Simulation summary

Crystal  Symmetry  Case  Theory  Remark  Result
wolfram (W)  Im3̄m  -  r²SCAN  -  ratio of the second-greatest to the greatest of the three principal plasma energies 1; share of sunlight that a flat surface absorbs 39 %; transmittance of daylight through a film 200 nm thick 0.00 %; plasmonic quality −ε1/ε2 at 555 nm 0.00; reflectance at 555 nm 56 %; contrast of the reflectance between polarisations at 555 nm 0 points
Au₂Cs  Pmma  -  r²SCAN  -  ratio of the second-greatest to the greatest of the three principal plasma energies 0.97; share of sunlight that a flat surface absorbs 54 %; plasmonic quality −ε1/ε2 at 1550 nm 5.47; reflectance at 1550 nm 68 %; contrast of the reflectance between polarisations at 1550 nm 84 points
Hf3Te2  I4/mmm  -  r²SCAN  -  ratio of the second-greatest to the greatest of the three principal plasma energies 1; share of sunlight that a flat surface absorbs 60 %; plasmonic quality −ε1/ε2 at 1064 nm 0.00; reflectance at 1064 nm 39 %; contrast of the reflectance between polarisations at 1064 nm 3 points
Ge₅AsTe₄  I4/mmm  -  r2SCAN+rVV10  -  ratio of the second-greatest to the greatest of the three principal plasma energies 1; share of sunlight that a flat surface absorbs 25 %; transmittance of daylight through a film 200 nm thick 0.00 %; plasmonic quality −ε1/ε2 at 555 nm 0.87; reflectance at 555 nm 78 %; contrast of the reflectance between polarisations at 555 nm 4 points
BiCuS  P1  -  r²SCAN  only rough, in a semimetal  ratio of the second-greatest to the greatest of the three principal plasma energies 0.73
LiPt2Ga4  R-3m  -  r²SCAN  -  ratio of the second-greatest to the greatest of the three principal plasma energies 1; share of sunlight that a flat surface absorbs 27 %; transmittance of daylight through a film 10 nm thick 48 %; plasmonic quality −ε1/ε2 at 800 nm 2.25; reflectance at 800 nm 85 %; contrast of the reflectance between polarisations at 800 nm 1 points
AlGaPt  F4̄3m  -  r²SCAN  -  ratio of the second-greatest to the greatest of the three principal plasma energies 1; share of sunlight that a flat surface absorbs 19 %; transmittance of daylight through a film 10 nm thick 54 %; plasmonic quality −ε1/ε2 at 633 nm 3.46; reflectance at 633 nm 88 %; contrast of the reflectance between polarisations at 633 nm 0 points
Mg2TiVWN5  P63mc  wavelength: 633, thickness: 10  r²SCAN  only rough, in a semimetal  ratio of the second-greatest to the greatest of the three principal plasma energies 0.59
Hf₂MnS₄  Fd3̄m  -  r²SCAN  -  ratio of the second-greatest to the greatest of the three principal plasma energies 1; share of sunlight that a flat surface absorbs 64 %; transmittance of daylight through a film 10 nm thick 80 %; plasmonic quality −ε1/ε2 at 633 nm 0.00; reflectance at 633 nm 9 %; contrast of the reflectance between polarisations at 633 nm 0 points
TbTe  Fm-3m  -  r2SCAN+rVV10  -  ratio of the second-greatest to the greatest of the three principal plasma energies 1; share of sunlight that a flat surface absorbs 41 %; transmittance of daylight through a film 10 nm thick 74 %; plasmonic quality −ε1/ε2 at 633 nm 0.74; reflectance at 633 nm 47 %; contrast of the reflectance between polarisations at 633 nm 0 points
Ir₃ScB  Pm3̄m  -  r²SCAN  -  ratio of the second-greatest to the greatest of the three principal plasma energies 1; share of sunlight that a flat surface absorbs 51 %; transmittance of daylight through a film 10 nm thick 24 %; plasmonic quality −ε1/ε2 at 633 nm 0.00; reflectance at 633 nm 41 %; contrast of the reflectance between polarisations at 633 nm 0 points
Sc₄CO₃  R3̄m  -  r²SCAN  -  ratio of the second-greatest to the greatest of the three principal plasma energies 1; share of sunlight that a flat surface absorbs 44 %; transmittance of daylight through a film 10 nm thick 70 %; plasmonic quality −ε1/ε2 at 633 nm 0.89; reflectance at 633 nm 54 %; contrast of the reflectance between polarisations at 633 nm 18 points
NiCrO2  P21/m  wavelength: 633, thickness: 10  r²SCAN  only rough, in a semimetal  ratio of the second-greatest to the greatest of the three principal plasma energies 0.93
BeB4  Im-3m  -  r²SCAN  -  ratio of the second-greatest to the greatest of the three principal plasma energies 1; share of sunlight that a flat surface absorbs 24 %; transmittance of daylight through a film 10 nm thick 22 %; plasmonic quality −ε1/ε2 at 350 nm 0.24; reflectance at 350 nm 59 %; contrast of the reflectance between polarisations at 350 nm 0 points
In₂Au₃Tb  P6₃/mmc  -  r²SCAN  -  ratio of the second-greatest to the greatest of the three principal plasma energies 1; share of sunlight that a flat surface absorbs 31 %; transmittance of daylight through a film 10 nm thick 17 %; plasmonic quality −ε1/ε2 at 633 nm 0.60; reflectance at 633 nm 71 %; contrast of the reflectance between polarisations at 633 nm 3 points
TaTi₂MgN₄  P4/mmm  -  r²SCAN  -  ratio of the second-greatest to the greatest of the three principal plasma energies 0.99; share of sunlight that a flat surface absorbs 34 %; transmittance of daylight through a film 10 nm thick 71 %; plasmonic quality −ε1/ε2 at 633 nm 1.49; reflectance at 633 nm 67 %; contrast of the reflectance between polarisations at 633 nm 10 points
TaSrN₂  R3̄m  -  r²SCAN  -  ratio of the second-greatest to the greatest of the three principal plasma energies 1; share of sunlight that a flat surface absorbs 53 %; transmittance of daylight through a film 200 nm thick 1 %; plasmonic quality −ε1/ε2 at 555 nm 0.00; reflectance at 555 nm 21 %; contrast of the reflectance between polarisations at 555 nm 9 points
Ti9B2N8  R-3m  -  r²SCAN  -  ratio of the second-greatest to the greatest of the three principal plasma energies 1; share of sunlight that a flat surface absorbs 31 %; transmittance of daylight through a film 10 nm thick 56 %; plasmonic quality −ε1/ε2 at 633 nm 1.23; reflectance at 633 nm 66 %; contrast of the reflectance between polarisations at 633 nm 13 points
NdPrTe₂  P3̄m1  -  r2SCAN+rVV10  -  ratio of the second-greatest to the greatest of the three principal plasma energies 0.77; share of sunlight that a flat surface absorbs 59 %; plasmonic quality −ε1/ε2 at 800 nm 0.12; reflectance at 800 nm 46 %; contrast of the reflectance between polarisations at 800 nm 0 points
BeNiSi  Pnma  -  r²SCAN  -  ratio of the second-greatest to the greatest of the three principal plasma energies 0.90; share of sunlight that a flat surface absorbs 44 %; transmittance of daylight through a film 10 nm thick 18 %; plasmonic quality −ε1/ε2 at 532 nm 0.00; reflectance at 532 nm 55 %; contrast of the reflectance between polarisations at 532 nm 14 points
In₁₄LaAs  P4/mmm  -  r2SCAN+rVV10  -  ratio of the second-greatest to the greatest of the three principal plasma energies 1; share of sunlight that a flat surface absorbs 13 %; transmittance of daylight through a film 10 nm thick 16 %; plasmonic quality −ε1/ε2 at 532 nm 2.40; reflectance at 532 nm 87 %; contrast of the reflectance between polarisations at 532 nm 1 points
Cd₃Mg  Pm3̄m  -  r²SCAN  -  ratio of the second-greatest to the greatest of the three principal plasma energies 1; share of sunlight that a flat surface absorbs 10 %; transmittance of daylight through a film 10 nm thick 19 %; plasmonic quality −ε1/ε2 at 633 nm 1.36; reflectance at 633 nm 80 %; contrast of the reflectance between polarisations at 633 nm 0 points
AlZr₃N  Cmcm  -  r²SCAN  -  ratio of the second-greatest to the greatest of the three principal plasma energies 0.58; share of sunlight that a flat surface absorbs 48 %; transmittance of daylight through a film 10 nm thick 26 %; plasmonic quality −ε1/ε2 at 800 nm 0.00; reflectance at 800 nm 51 %; contrast of the reflectance between polarisations at 800 nm 0 points
FeCoBe2  I4/mmm  -  r²SCAN  -  ratio of the second-greatest to the greatest of the three principal plasma energies 1; share of sunlight that a flat surface absorbs 39 %; transmittance of daylight through a film 10 nm thick 22 %; plasmonic quality −ε1/ε2 at 555 nm 0.21; reflectance at 555 nm 56 %; contrast of the reflectance between polarisations at 555 nm 9 points
NbNi4Zn  F-43m  -  r²SCAN  -  ratio of the second-greatest to the greatest of the three principal plasma energies 1; share of sunlight that a flat surface absorbs 35 %; transmittance of daylight through a film 10 nm thick 18 %; plasmonic quality −ε1/ε2 at 633 nm 0.10; reflectance at 633 nm 55 %; contrast of the reflectance between polarisations at 633 nm 0 points
Ca4Ti2Ta3N9  P2/m  -  r²SCAN  -  ratio of the second-greatest to the greatest of the three principal plasma energies 0.98; share of sunlight that a flat surface absorbs 54 %; transmittance of daylight through a film 200 nm thick 1 %; plasmonic quality −ε1/ε2 at 555 nm 0.00; reflectance at 555 nm 23 %; contrast of the reflectance between polarisations at 555 nm 13 points
In₇Cu₃  Im3̄m  -  r²SCAN  -  ratio of the second-greatest to the greatest of the three principal plasma energies 1; share of sunlight that a flat surface absorbs 17 %; transmittance of daylight through a film 200 nm thick 0.00 %; plasmonic quality −ε1/ε2 at 555 nm 1.35; reflectance at 555 nm 81 %; contrast of the reflectance between polarisations at 555 nm 0 points
Li2B  Cmcm  -  r²SCAN  -  ratio of the second-greatest to the greatest of the three principal plasma energies 0.62; share of sunlight that a flat surface absorbs 47 %; transmittance of daylight through a film 10 nm thick 41 %; plasmonic quality −ε1/ε2 at 633 nm 0.21; reflectance at 633 nm 48 %; contrast of the reflectance between polarisations at 633 nm 39 points
MgBiEr₃Se₃  Pm3̄m  -  r2SCAN+rVV10  -  ratio of the second-greatest to the greatest of the three principal plasma energies 1; share of sunlight that a flat surface absorbs 56 %; transmittance of daylight through a film 200 nm thick 5 %; plasmonic quality −ε1/ε2 at 555 nm 0.00; reflectance at 555 nm 12 %; contrast of the reflectance between polarisations at 555 nm 0 points
NbSe2  P63/mmc  -  r²SCAN  -  ratio of the second-greatest to the greatest of the three principal plasma energies 1; share of sunlight that a flat surface absorbs 65 %; plasmonic quality −ε1/ε2 at 1064 nm 0.00; reflectance at 1064 nm 21 %; contrast of the reflectance between polarisations at 1064 nm 2 points
Zr₈C₃N₄  C2/m  -  r²SCAN  -  ratio of the second-greatest to the greatest of the three principal plasma energies 0.93; share of sunlight that a flat surface absorbs 45 %; transmittance of daylight through a film 200 nm thick 0.00 %; plasmonic quality −ε1/ε2 at 555 nm 0.35; reflectance at 555 nm 53 %; contrast of the reflectance between polarisations at 555 nm 2 points
ZnCuLi₄Si₂  P6̄m2  -  r²SCAN  -  ratio of the second-greatest to the greatest of the three principal plasma energies 1; share of sunlight that a flat surface absorbs 53 %; transmittance of daylight through a film 10 nm thick 49 %; plasmonic quality −ε1/ε2 at 633 nm 0.00; reflectance at 633 nm 31 %; contrast of the reflectance between polarisations at 633 nm 2 points